Computed values

We ran PBE0-D3(BJ)/SMD//B3LYP-D4 with 12 explicit outer waters on the aqueous half-reaction [MoO₃Cl₂(H₂O)]²⁻ + H⁺ + e⁻ ⇌ [MoOCl₂(OH)₃]²⁻ (remark: the method's mean absolute error on like measurements is 0.19 V) and found that its standard redox potential (vs. SHE) is 0.08 V. We ran r2SCAN-D4/SMD//B3LYP-D4 with 12 explicit outer waters on the cathodic half-reaction [CeF₃(H₂O)₅]⁺ + e⁻ → [CeF₃(H₂O)₄] + H₂O in aqueous medium (remark: the method's mean absolute error on like measurements is 0.30 V; Ce's f orbital was held fixed, which can move it by several kJ/mol) and found that its standard redox potential (vs. SHE) is 0.37 V. When the aqueous half-reaction [Cu(C2H3O2)3(H2O)2]⁻ + e⁻ ⇌ [Cu(C2H3O2)3]²⁻ + 2 H2O (ligand, in any protonation state: acetate) is calculated with r2SCAN-D4/SMD//B3LYP-D4 with 12 explicit outer waters (remark: the method's mean absolute error on like measurements is 0.30 V), the standard redox potential (vs. SHE) is -0.18 V. We ran ωB97M-V/SMD//B3LYP-D4 with no outer waters and a literature proton hydration energy on the one-electron reduction of aqueous [VCl₅(H₂O)] to [VCl₅(H₂O)]⁻ (remark: this method missed its lab check; the method's mean absolute error on like measurements is 0.49 V) and found that its standard redox potential (vs. SHE) is 2.89 V.